Simulation summary

Q: What does r²SCAN+rVV10 give for a 5-atom Ag nanocluster on the (101) face of α-cristobalite SiO2 carrying 2.4 Me3SiO groups/nm² and 2.4 OH groups/nm² (most stable isomer lying flat on the surface) (remark: may include a change of the surface itself; an atom lies within the surface; the program warned about an electronic state; the flat form isn't level)?
A: The shortest Ag-Ag distance in the cluster is 2.66 Å, the shortest adsorbate–H(surface) distance is 2.43 Å, the Bader charge transfer from the cluster to the support (positive when the cluster loses electrons) is 0.18 e, the cluster-projected net spin moment, Hirshfeld scheme is 0.8 μ_B and the adhesion energy relative to the free cluster frozen in its supported geometry (positive = bound) is 1.49 eV.

Q: What does r²SCAN+rVV10 give for a cluster of 5 Ag atoms on bare CoSi2(111) ending in Si-Co-Si (lowest-energy 3D or upright configuration)?
A: The shortest Ag-Ag distance in the cluster is 2.71 Å, the shortest adsorbate–Si(surface) distance is 2.53 Å, the Bader charge transfer from the cluster to the support (positive when the cluster loses electrons) is 0.08 e, the cluster-projected net spin moment, Hirshfeld scheme is 0.0 μ_B and the adhesion energy relative to the free cluster frozen in its supported geometry (positive = bound) is 9.30 eV.